According to AM05, Hg substituting for Al in PtPdAl in Pnma (1 in 8) has an average DOS within approximately ±0.4 eV of the Fermi level of 0.358 states/eV per atom.

According to PET-OMat-S (machine-learned potential), Rb2CuAuCl6 in I4/mmm has a V/N of 28.6 Å³/atom.

According to rVV10, a sheet of PbZnTe2 in P3m1 (2 layers) has a harmonic mean of the directional hole effective masses of 0.803 m0.

At the r2SCAN+rVV10 level, Zn substituting for Pt in 1T-PtS2 in P-3m1 (1 in 9) (remark: doubtful: the moment doesn't fit the electron count, so bands are partly filled on this k-mesh) shows a total spin magnetic moment of the cell of 0.615 μ_B and a largest atomic spin magnetic moment of 0.085 μ_B.

At the N12 level, the (001) surface of Mg2PdSn2 in I41/amd (19.6 Å film) shows a workfunction of 3.68 eV.

According to r2SCAN meta-GGA, a neutral Pd vacancy defect (14-fold site) in Pd3Au2In2 in R-3m (periodic cell with 28 atoms) has an average DOS within approximately ±0.4 eV of the Fermi level of 0.334 states/eV per atom.

According to r2SCAN+D3(BJ), a nanosheet of LiYI4 in P2/m (1-layer slab) has a heat of formation of -1.74 eV per atom.

According to SOGGA11, Zn substituting for Pt in PtTe2 in P-3m1 (1 in 9) (remark: doubtful: it relaxed to a cell whose proportions differ from the given one's by over 8%) has a substitution energy of 1.02 eV.

According to vdW-DF2, an Au-for-Mg substitution in MgHfN2 in I4_1/amd (substituted fraction x = 1/8) (remark: doubtful) has a total spin magnetic moment of the cell of 0.374 μ_B and a largest atomic spin magnetic moment of 0.125 μ_B.

According to PBEsol+DMFT, Li5CuO4 in C2/m has a largest paramagnetic-state d-shell local moment at long times of 0.000 μ_B and a largest equal-time local magnetic moment of any d shell of 0.816 μ_B.

According to HISS, Rb2PdH4 in I4/mmm has a calculated largest gap near EF of 4.316 eV and a calculated highest occupied to lowest unoccupied eigenvalue gap of 4.316 eV.

At the r2SCAN+D3(BJ) level, a nanosheet of HfSn2S6 in P-31m (3-layer stack) shows an ionization potential of 7.01 eV.